- 4H-SiC, Al-Be pair (AlSi–BeSi), 4H polytype, charge 0, spin 1/2, on the hexagonal site of Si and the quasi-cubic site of Si, about Cs symmetry, nucleus: C with 3 Si at 1.86 to 1.87 Å and 1 Be at 2.10 Å, with the most spin, mean of 2 alike: r2SCAN on HSE06 geometries (remark: the ground state is unsure; may be spin-contaminated) net spin on the atom (in its Voronoi cell) 0.317 electrons
- monoclinic HfO2 (space group No. 14), Ti-Zr pair (TiHf–ZrHf), charge -1, spin 1/2, about C1 symmetry, nucleus: Hf with 7 O at 2.04 to 2.29 Å, 3.22 Å from the atom with the most spin: PBEsol on HSE06 geometries net spin on the atom (in its Voronoi cell) 0.002 electrons
- ordered Hf0.5Zr0.5O2 (space group No. 7), Sr-W pair (SrHf–WHf), polar orthorhombic phase, Hf and Zr in alternate (001) planes, charge -2, spin 1, about C1 symmetry, nucleus: Zr with 7 O at 2.04 to 2.25 Å, 3.43 Å from the atom with the most spin: r2SCAN on HSE06 geometries net spin on the atom (in its Voronoi cell) 0.007 electrons
- Si, Au-Se pair (AuSi–SeSi), charge +1, spin 1, about C3v symmetry, nucleus: Au with 3 Si at 2.40 Å and 1 Se at 2.74 Å, part of the defect and with the most spin: HSE06 (remark: the ground state is unsure) net spin on the atom (in its Voronoi cell) 0.374 electrons, net s spin on the atom (in its PAW sphere) -0.010 electrons, net p spin on the atom (in its PAW sphere) 0.180 electrons, net d spin on the atom (in its PAW sphere) 0.072 electrons